First-principles data

[DFT-r2SCAN] Ba-Mg-Ga compound Ba₆MgGa₂ in Immm, orthorhombic: volume = 46 Å³ per atom
[DFT-r2SCAN] WPdPt14 in P4/mmm: states at Fermi level with spin-orbit coupling = 1.11 per eV per atom
[DFT-r2SCAN] V11Rh in Immm: states at the Fermi level per eV per atom of its element (V 3d) = 1.05, states at the Fermi level per eV per atom of its element (Rh 4d) = 0.24
[DFT-r2SCAN] Gd2AuGe in Amm2: states at the Fermi level = 0.56 per eV per atom
[DFT-r2SCAN] Ni-Cu-Al compound NiCu₂Al₄ in I4/mmm, tetragonal: nearest neighbours (Cu–Al) = 2.50 Å, nearest neighbours (Ni–Al) = 2.50 Å
[DFT-HSE06] EuAmZr2O7 in Imma: calculated least direct gap = 1.10 eV
[DFT-r2SCAN] copper platinum selenide Cu₃Pt₃Se₈ in R3̄m, rhombohedral: net magnetic moment = 0.0 μB per atom
[DFT-r2SCAN] Y-Sc-Cu compound YSc₂Cu₉ in R3̄m, rhombohedral: resistivity times mean free path along worst axis = 11.5 ×10⁻¹⁶ Ω m²